Calculated properties

## GaGe2Sb in No. 122
DFT (PBEsol) results
lowest optical phonon at the zone centre (negative if imaginary): 55.26 cm⁻¹

## intermetallic Y3Cu2In3 in No. 189
PET-OMat-S (machine-learned potential) results
lowest optical phonon at the zone centre (negative if imaginary): 74.06 cm⁻¹

## PtSbAs in P21/c
SevenNet-l3i5 (machine-learned potential) results
lowest optical phonon at the zone centre (negative if imaginary): 52.67 cm⁻¹

## NbGaF6 (niobium gallium fluoride) in No. 225
DFT (PBEsol) results
lowest optical phonon at the zone centre (negative if imaginary): -29.44 cm⁻¹
mean electronic relative permittivity: 2.220
long-wavelength refractive index (mean over directions): 1.490
birefringence (extraordinary less ordinary index): 0.000

## CaSr2BN3 in No. 123
PET-OMat-S (machine-learned potential) results
lowest optical phonon at the zone centre (negative if imaginary): 35.24 cm⁻¹

## intermetallic TiZnBi in No. 139
DFT (PBEsol) results
lowest optical phonon at the zone centre (negative if imaginary): 66.43 cm⁻¹

## intermetallic CoAg2Cu2 in No. 139
EAM (force field) results
lowest optical phonon at the zone centre (negative if imaginary): 81.70 cm⁻¹

## KNi2Sb2P2 in Immm
MACE-MPA-0 (machine-learned potential) results
lowest optical phonon at the zone centre (negative if imaginary): 53.16 cm⁻¹

## intermetallic LaNi2Ga in No. 166
DFT (PBEsol) results
lowest optical phonon at the zone centre (negative if imaginary): 83.42 cm⁻¹

## intermetallic Au3Cu7 in No. 12
PET-OMat-S (machine-learned potential) results
lowest optical phonon at the zone centre (negative if imaginary): 60.09 cm⁻¹

## intermetallic Sc4ZrAg5 in No. 123
PET-OMat-S (machine-learned potential) results
lowest optical phonon at the zone centre (negative if imaginary): 46.83 cm⁻¹

## Ti3SiC in No. 62
DFT (PBEsol) results
lowest optical phonon at the zone centre (negative if imaginary): 125.9 cm⁻¹

## Sc4AsSe4 in No. 87
DFT (PBEsol) results
lowest optical phonon at the zone centre (negative if imaginary): 87.04 cm⁻¹

## intermetallic Au2In3 in No. 194
PET-OMAD-S (machine-learned potential) results
lowest optical phonon at the zone centre (negative if imaginary): 31.30 cm⁻¹

## ScTiTaO6 in P42nm
SevenNet-0+D3(BJ) (machine-learned potential) results
lowest optical phonon at the zone centre (negative if imaginary): 17.51 cm⁻¹

## intermetallic Ta5W4Cu in No. 123
DFT (PBEsol) results
lowest optical phonon at the zone centre (negative if imaginary): 42.61 cm⁻¹

## intermetallic LaPd4In2 in No. 139
MACE-MPA-0 (machine-learned potential) results
lowest optical phonon at the zone centre (negative if imaginary): 54.29 cm⁻¹

## BaAg2HfSe4 (barium silver hafnium selenide) in No. 23
PET-MAD-S 1.6 (machine-learned potential) results
lowest optical phonon at the zone centre (negative if imaginary): 30.39 cm⁻¹

## intermetallic Co2AgAl4 in No. 166
EAM (force field) results
remark: doubtful: it relaxed to a cell whose proportions differ from the given one's by over 8%
lowest optical phonon at the zone centre (negative if imaginary): 48.26 cm⁻¹

## SnPtO4 in C2/m
SevenNet-l3i5+D3(BJ) (machine-learned potential) results
lowest optical phonon at the zone centre (negative if imaginary): 94.90 cm⁻¹

## Pt3TeS4Se in No. 146
rVV10 results
lowest optical phonon at the zone centre (negative if imaginary): 98.57 cm⁻¹

## intermetallic ZrRh5Al4 in No. 123
DFT (PBEsol) results
lowest optical phonon at the zone centre (negative if imaginary): 66.63 cm⁻¹

## YScIn2N4 (yttrium scandium indium nitride) in No. 99
DFT (PBEsol) results
lowest optical phonon at the zone centre (negative if imaginary): 86.54 cm⁻¹

## intermetallic Pt3Ni2Au in No. 123
MACE-MPA-0 (machine-learned potential) results
lowest optical phonon at the zone centre (negative if imaginary): 53.01 cm⁻¹